Relaxed structures from a DFT study of interstitial H in amorphous Sn-Zn oxide (Sn:Zn = 1:1)

They can include metastable forms and reference structures, such as a clean host or a free molecule. Learned potentials proposed many of the starting structures, and made any amorphous part.

A periodic cell (HO93Sn31Zn31, charge -1), relaxed in r2SCAN:
156
Lattice="12.501 0 0 0 12.501 0 0 0 12.501" pbc="T T T"
O 1.321 11.659 0.133
Zn 5.118 3.109 0.2
Zn 1.244 9.653 0.315
O 5.77 1.135 0.37
O 10.205 3.943 0.442
Zn 10.637 9.374 0.382
O 1.291 7.053 0.712
Zn 4.571 10.697 0.692
O 11.113 0.414 0.846
O 8.086 5.59 0.785
O 3.38 2.338 0.9
Sn 11.759 2.591 0.882
Zn 2.315 3.984 0.892
Sn 7.253 12.475 1.136
Sn 8.404 3.543 1.193
O 0.402 4.192 1.204
O 8.599 1.535 1.35
O 4.615 7.144 1.352
O 2.759 9.38 1.518
O 12.033 9.966 1.554
O 6.323 10.69 1.589
O 10.78 6.665 1.67
O 3.715 12.17 1.714
O 0.845 1.493 1.822
Zn 6.492 6.94 1.774
Sn 0.258 12.016 1.757
O 7.867 8.259 1.931
O 8.815 11.461 1.999
Sn 0.129 5.97 2.081
O 5.417 3.226 2.226
Sn 2.845 7.446 2.172
Sn 4.599 1.323 2.385
O 2.44 5.404 2.433
Sn 9.964 0.588 2.587
O 10.993 2.373 2.761
Zn 9.364 7.38 2.904
Zn 3.043 10.721 2.891
O 6.463 0.606 2.986
Sn 7.637 9.949 2.984
O 8.261 3.865 3.153
O 0.905 7.497 3.208
Zn 11.321 9.712 3.388
O 1.441 11.636 3.38
O 11.399 11.846 3.43
O 6.401 6.064 3.532
Zn 0.494 2.237 3.566
O 11.734 5.028 3.62
Sn 6.258 4.141 3.742
O 9.504 9.236 3.789
Zn 9.835 4.522 4.12
O 3.291 8.052 4.083
Zn 2.941 4.82 4.209
O 3.933 1.237 4.285
O 4.293 10.7 4.329
O 9.288 1.042 4.396
O 6.652 8.745 4.512
O 1.519 3.456 4.639
O 9.167 6.38 4.589
O 7.721 11.197 4.659
Sn 7.369 0.692 4.896
O 6.518 2.553 4.92
O 4.616 4.409 4.976
O 0.061 9.574 4.997
Sn 0.33 11.738 5.046
Zn 7.236 6.8 5.156
Sn 1.334 7.825 5.158
O 0.131 1.265 5.266
Sn 0.186 4.851 5.345
Sn 4.734 8.93 5.275
Zn 8.534 9.649 5.589
Zn 10.616 1.54 5.716
O 10.773 3.708 5.722
O 2.015 5.904 5.674
Sn 3.922 12.209 5.661
Zn 4.503 2.586 5.84
O 12.169 6.795 5.846
Zn 10.268 6.855 6.112
O 2.058 11.457 6.145
O 5.874 0.13 6.255
O 5.204 7.372 6.444
O 2.612 8.623 6.503
Zn 1.396 2.176 6.594
Zn 7.321 3.303 6.613
O 7.368 5.295 6.605
O 11.596 11.701 6.595
O 8.167 1.553 6.677
O 9.877 8.675 6.668
O 3.269 1.34 6.807
Zn 5.217 5.341 6.85
Zn 11.438 9.777 6.811
O 4.619 10.43 6.873
O 0.472 4.019 7.134
O 5.463 3.422 7.311
O 7.51 9.673 7.258
Sn 6.405 11.225 7.645
O 10.719 1.643 7.717
Sn 2.2 10.171 7.734
Sn 10.975 3.702 7.803
Zn 1.855 5.361 7.838
O 10.263 5.699 7.825
Zn 3.996 7.679 7.969
O 0.37 9.541 8.13
Zn 12.074 0.21 8.274
O 3.844 5.821 8.322
O 8.96 3.502 8.373
O 1.019 1.586 8.523
Sn 8.277 5.44 8.539
Sn 8.765 1.444 8.627
O 7.795 7.306 8.614
Sn 8.982 8.841 8.551
O 7.995 12.058 8.565
Zn 2.995 1.162 8.831
O 10.13 10.539 8.786
O 2.496 3.729 9.029
O 3.34 9.085 9.048
O 2.739 11.658 8.979
Zn 5.724 3.05 9.125
O 0.929 6.433 9.209
Zn 11.466 6.299 9.346
O 10.717 8.119 9.44
O 5.554 11.506 9.422
O 6.556 4.835 9.456
O 11.8 3.973 9.567
O 7.096 1.799 9.749
Sn 11.786 9.821 9.89
O 12.438 11.724 9.88
O 4.457 1.845 9.978
O 9.787 0.679 10.22
Sn 0.934 2.956 10.171
Sn 3.473 5.028 10.206
O 7.947 9.628 10.176
Sn 3.938 10.597 10.211
Sn 8.921 11.369 10.334
O 8.853 5.553 10.665
Sn 5.827 0.598 10.806
O 3.124 6.882 10.924
H 2.113 1.741 11.026
Sn 1.102 6.798 11.194
O 0.581 8.846 11.185
Zn 11.51 0.204 11.272
O 1.854 4.559 11.449
Sn 6.941 5.236 11.391
O 11.712 6.122 11.377
O 12.199 2.05 11.536
O 10.52 10.687 11.462
O 4.118 12.095 11.54
O 4.875 4.658 11.553
Zn 7.807 8.359 11.568
O 7.431 12.027 11.636
O 6.413 7.119 11.738
O 4.561 9.494 11.7
Zn 4.552 7.611 11.971
O 7.071 3.408 12.231
O 9.552 8.02 12.205
Sn 9.98 6.056 12.346
Zn 2.663 0.639 12.5

A periodic cell (HO93Sn31Zn31, charge -1), relaxed in HSE06:
156
Lattice="12.501 0 0 0 12.501 0 0 0 12.501" pbc="T T T"
Zn 2.692 0.609 0.027
Zn 5.115 3.101 0.198
O 1.328 11.665 0.167
O 5.783 1.126 0.349
Zn 1.228 9.664 0.33
O 10.21 3.936 0.442
Zn 10.626 9.391 0.364
O 1.268 7.03 0.727
Zn 4.609 10.709 0.667
O 8.104 5.585 0.772
O 11.11 0.42 0.853
O 3.385 2.321 0.914
Sn 11.759 2.592 0.886
Zn 2.306 3.978 0.899
Sn 7.267 12.489 1.125
Sn 8.416 3.551 1.189
O 0.395 4.185 1.24
O 8.6 1.545 1.351
O 4.594 7.15 1.357
O 2.734 9.354 1.531
O 12.013 9.989 1.552
O 6.346 10.71 1.583
O 10.77 6.643 1.68
O 3.748 12.161 1.712
O 0.827 1.496 1.833
Zn 6.446 6.978 1.843
Sn 0.244 12.03 1.763
O 7.842 8.265 1.958
O 8.813 11.482 2.001
Sn 0.114 5.963 2.093
O 5.407 3.21 2.234
Sn 2.826 7.435 2.178
Sn 4.614 1.312 2.386
O 2.452 5.404 2.439
Sn 9.961 0.597 2.585
O 10.983 2.371 2.75
Zn 9.347 7.384 2.91
Zn 3.029 10.721 2.873
O 6.475 0.615 2.974
Sn 7.638 9.965 2.982
O 8.251 3.879 3.137
O 0.905 7.472 3.218
Zn 11.319 9.741 3.392
O 1.43 11.641 3.374
O 11.401 11.866 3.433
Zn 0.477 2.248 3.572
O 11.736 5.034 3.639
O 6.395 6.037 3.557
Sn 6.252 4.121 3.737
O 9.499 9.251 3.773
Zn 9.822 4.542 4.134
O 3.285 8.043 4.084
Zn 2.937 4.818 4.224
O 3.958 1.208 4.277
O 4.266 10.688 4.329
O 9.285 1.039 4.389
O 6.629 8.764 4.491
O 9.156 6.394 4.607
O 7.726 11.207 4.641
O 1.501 3.464 4.656
Sn 7.374 0.692 4.888
O 6.541 2.552 4.916
O 4.619 4.382 4.97
O 0.078 9.576 4.987
Sn 0.347 11.739 5.045
Zn 7.213 6.793 5.178
Sn 1.337 7.82 5.153
O 0.134 1.256 5.264
Sn 4.729 8.929 5.257
Sn 0.184 4.861 5.356
Zn 8.551 9.666 5.578
Zn 10.617 1.553 5.711
O 10.771 3.716 5.735
O 2.003 5.909 5.675
Sn 3.931 12.193 5.654
Zn 4.52 2.566 5.843
O 12.175 6.802 5.845
Zn 10.273 6.863 6.125
O 2.071 11.447 6.143
O 5.884 0.108 6.234
O 5.206 7.374 6.417
O 2.599 8.623 6.497
Zn 1.396 2.178 6.587
Zn 7.321 3.298 6.622
O 7.368 5.289 6.63
O 11.628 11.692 6.59
O 8.163 1.541 6.676
O 9.893 8.691 6.665
O 3.278 1.317 6.789
Zn 11.471 9.771 6.811
Zn 5.217 5.322 6.873
O 4.639 10.423 6.851
O 0.458 4.035 7.136
O 7.528 9.687 7.247
O 5.467 3.407 7.319
Sn 6.413 11.221 7.63
O 10.712 1.648 7.713
Sn 2.207 10.162 7.728
Sn 10.975 3.698 7.809
O 10.268 5.688 7.84
Zn 1.838 5.364 7.862
Zn 4.016 7.677 7.953
O 0.386 9.555 8.152
Zn 12.082 0.215 8.269
O 3.845 5.829 8.35
O 8.965 3.497 8.37
O 1.028 1.594 8.512
Sn 8.288 5.436 8.547
Sn 8.997 8.857 8.534
Sn 8.762 1.442 8.618
O 7.844 7.306 8.598
O 7.988 12.061 8.558
Zn 2.995 1.144 8.821
O 10.132 10.549 8.782
O 2.484 3.757 9.047
O 3.368 9.094 9.025
O 2.744 11.635 8.976
Zn 5.734 3.047 9.137
O 0.92 6.436 9.242
Zn 11.455 6.319 9.356
O 10.721 8.148 9.435
O 5.567 11.493 9.406
O 6.586 4.827 9.461
O 11.808 3.945 9.561
O 7.108 1.788 9.751
Sn 11.782 9.838 9.892
O 12.423 11.732 9.887
O 4.473 1.812 9.959
O 9.772 0.675 10.202
Sn 0.938 2.954 10.17
Sn 3.44 5.047 10.226
O 7.962 9.627 10.153
Sn 3.958 10.595 10.191
Sn 8.916 11.369 10.315
O 8.851 5.561 10.67
Sn 5.84 0.587 10.793
H 2.116 1.77 10.988
O 3.094 6.88 10.961
Sn 1.076 6.807 11.216
O 0.55 8.848 11.202
Zn 11.487 0.228 11.265
Sn 6.945 5.231 11.389
O 11.694 6.127 11.383
O 10.503 10.689 11.442
O 1.841 4.553 11.463
O 4.875 4.629 11.509
Zn 7.818 8.325 11.515
O 4.138 12.084 11.52
O 12.207 2.061 11.55
O 7.439 12.025 11.627
O 6.405 7.103 11.697
O 4.528 9.496 11.691
Zn 4.555 7.614 11.973
O 9.539 8.012 12.229
O 7.066 3.427 12.253
Sn 9.971 6.056 12.355
